Computed values

Calculations on KMg2Cd2As3 in R-3m with r2SCAN yield a calculated bandgap energy of 0.6 eV.
With PET-MAD-S 1.6 (machine-learned potential), we obtain for AuZn2Ga in P4/mmm (remark: without LO-TO splitting) a highest optical phonon frequency at Γ of 224 cm⁻¹.